crystal  space group  theory  calculated energy band gap [eV]  measured
PbY₂Te₄  P2/m, #10  HSE06 hybrid DFT  1.72  -
thortveitite-type indium pyrosilicate  -  r2SCAN meta-GGA  3.63  -
BiInTe  C2/m, #12  HSE06 hybrid DFT  0.61  -
Mg₃Ni₂Si₂  Pbcm, #57  r2SCAN meta-GGA  0.00  -
YAgTe₂  C2/m, #12  HSE06 hybrid DFT  1.49  -
Zn₈Ga₁₅WO₃₂  R-3m, #166  r²SCANh  0.95  -
Pb₁₆AuZr₁₅O₄₈  P1, #1  HSE06 hybrid DFT  1.97  -
xenotime yttrium(III) phosphate  I4₁/amd, #141  HSE06 hybrid DFT  7.87  band gap 8.1 eV
BaSn₂O₃  C2/c, #15  HSE06 hybrid DFT  1.74  -
Pb₃₁CrSe₃₂  Fmm2, #42  r²SCAN+rVV10  0.14  -
SbBO₃  C2/c, #15  HSE06 hybrid DFT  4.75  -
VSi₁₇N₂₄  Pm, #6  HSE06 hybrid DFT  2.82  -
BaMg₂O₃  Immm, #71  DD-RSH-CAM with spin-orbit coupling  6.29  -
PbHfS₃  Pnma, #62  an optimally tuned hybrid with spin-orbit coupling  1.99  -
CuHg₂GaSe₄  I-42m, #121  HSE06 hybrid DFT  0.48  -
CaTi2Ir2  I4/mmm  r²SCAN+rVV10  0.00  -